Calculated properties

1. Ge–Cd pair (neutral atoms, isolated), lowest potential curve found, separated-atom asymptote set to zero: scalar-relativistic PBE0 (remark: not checked against measurements) interaction energy (2.4 Å apart) -0.614 eV